## surface reaction SiI<sub>2</sub>N(CH<sub>3</sub>)<sub>2</sub>* → N(CH<sub>3</sub>)<sub>2</sub>* + SiI<sub>2</sub>* on tetragonal MoSi<sub>2</sub>(110) (Mo/Si termination)
rev-vdW-DF2 results
remark: the barrier may be far too high, as the path may not begin at the reactant's lowest pose
transition-state N–Si bond length for the bond being broken: 3.36 Å
absolute value of the transition-state imaginary frequency, frozen slab: 62 cm^-1
net adsorbate charge at the transition state from Bader analysis: -0.68 e
ΔZPE‡ (forward): -0.05 eV